DFT results

Task: estimate the r2SCAN meta-GGA result for PbHfGeTe4 (P21/m).
Answer: atomic volume 34.3 Å3/atom

Task: estimate the r2SCAN meta-GGA result for HfSn₂O₄ (P4₂/mbc, no. 135).
Answer: formation energy from the elements -2.35 eV atom⁻¹

Task: estimate the r2SCAN+rVV10 result for BPSe₄ (I4̄, no. 82).
Answer: bulk elastic modulus 36 GPa

Q: What does r2SCAN meta-GGA give for Li2MgO2 (I212121)?
A: The magnetization M is 0.00 Bohr magnetons per atom.

Task: estimate the r2SCAN+rVV10 result for Hf₂N₂Te (Immm, no. 71).
Answer: formation energy from the elements -1.68 eV atom⁻¹

Task: estimate the r2SCAN meta-GGA result for CeCo₂GeSi (I4mm, no. 107).
Answer: maximum local moment m_max 0.88 μB, magnetic polarization J 0.10 T and Fermi-level spin polarization magnitude 5 %

Task: estimate the r2SCAN meta-GGA result for LaPd2Ge2 (I4/mmm).
Answer: atomic volume 19.5 Å3/atom

Task: estimate the r2SCAN meta-GGA result for TlMgF3 (Pm-3m).
Answer: bulk elastic modulus 80 GPa